Calculated properties

Calculations on Cd_Cu in Cu2Hf3Zn3 (space group P-62m) (on 1 of 6 sublattice sites) with hybrid DFT (HSE06) (remark: doubtful: it includes the strain energy of another functional's geometry) yield a substitution energy of 0.87 eV. Calculations on Ni_Al (13-fold site) in Al16Ir7Ti6 (space group Fm-3m) (on 1 of 16 sublattice sites) with DFT (r2SCAN) yield a substitution energy of 1.38 eV. With DFT (PBEsol), we obtain for Se_O (next to 4 Sc) in O2Sc (space group C2/m) (on 1 of 16 sublattice sites) a substitution energy of 6.37 eV. Calculations on Pb substituting for Sb in MgNi2Sb (space group Fm-3m) (1 in 8) with DFT (PBEsol) yield a substitution energy of 0.83 eV. With DFT (r2SCAN), we obtain for Cu_Cr in CrO2Sn (space group P63/mmc) (on 1 of 8 sublattice sites) a substitution energy of 3.96 eV. Calculations on N substituting for S in Hf4SeS (space group P-6m2) (1 in 4) with DFT (r2SCAN) (remark: doubtful) yield a substitution energy of 1.06 eV. Calculations on La_Ba (17-fold site) in Ag8Ba3Ga3 (space group P-1) (on 1 of 6 sublattice sites) with hybrid DFT (HSE06) yield a substitution energy of -0.74 eV. Calculations on Cu_Co in AlCoSi (space group P21/m) (on 1 of 12 sublattice sites) with DFT (r2SCAN) yield a substitution energy of 1.08 eV. With DFT (r2SCAN), we obtain for Mn substituting for Sc in NiAs-type ScTe (space group P63/mmc) (1 in 18) (remark: doubtful: it includes the strain energy of another functional's geometry) a substitution energy of 1.46 eV. Calculations on Sb_Sn in Pb5Se7Sn2 (space group P-1) (on 1 of 4 sublattice sites) with DFT (LDA) (remark: doubtful: it includes the strain energy of another functional's geometry) yield a substitution energy of 0.95 eV. Calculations on Ga_Sb in Au2Sb (space group P63/mmc) (on 1 of 8 sublattice sites) with hybrid DFT (HSE06) yield a substitution energy of -0.32 eV. Calculations on Al substituting for Zn (site 1 of 2) in La5Zn3 (space group P4/mmm) (1 in 12) with r²SCAN+SOC (remark: doubtful: it includes the strain energy of another functional's geometry) yield a substitution energy of -0.07 eV. Calculations on In_Si in Hf5Si3 (space group P63/mcm) (on 1 of 12 sublattice sites) with PET-OMat-S (machine-learned potential) yield a substitution energy of 1.98 eV. Calculations on S_P (site 1 of 2) in In2NP (space group P3m1) (on 1 of 8 sublattice sites) with BEEF-vdW yield a substitution energy of -1.08 eV. With DFT (PBEsol), we obtain for Si_C (site 4 of 4) in C8NbTa3Ti4 (space group P-1) (on 1 of 16 sublattice sites) a substitution energy of 3.29 eV. With MACE-MPA-0 (machine-learned potential), we obtain for Ni substituting for Ru in TaMoRu3Pt3 (space group P-6m2) (1 in 9) a substitution energy of -0.13 eV. Calculations on Pt_Pd in AgPdSc (space group I4mm) (on 1 of 9 sublattice sites) with DFT (PBEsol) yield a substitution energy of -0.44 eV. With r²SCAN+D4, we obtain for Si_Ga in Ag3CaGa2 (space group P6/mmm) (on 1 of 12 sublattice sites) a substitution energy of 0.58 eV. With hybrid DFT (HSE06), we obtain for Ag_Ru in Al5Rh4Ru (space group P4/mmm) (on 1 of 4 sublattice sites) a substitution energy of 2.00 eV. With PET-OMat-S (machine-learned potential), we obtain for Ni_Pt in C15 CePt2 (on 1 of 16 sublattice sites) a substitution energy of 0.87 eV. Calculations on Co_Hf in Hf2Si (space group I4/mcm) (on 1 of 16 sublattice sites) with DFT (r2SCAN) yield a substitution energy of 2.48 eV. With DFT (r2SCAN), we obtain for Br_Te (site 3 of 3) in Te3Zr (space group P21/m) (on 1 of 24 sublattice sites) (remark: doubtful: it includes the strain energy of another functional's geometry) a substitution energy of -1.00 eV. Calculations on B_Si (next to 3 Ge and 1 Sn) in GeSi2Sn (space group R-3m) (on 1 of 16 sublattice sites) with hybrid DFT (HSE06) (remark: doubtful: it includes the strain energy of another functional's geometry) yield a substitution energy of 1.46 eV. Calculations on In_Zn in CdHg2Te4Zn (space group P-42m) (on 1 of 4 sublattice sites) with MACE-MPA-0 (machine-learned potential) yield a substitution energy of 0.47 eV.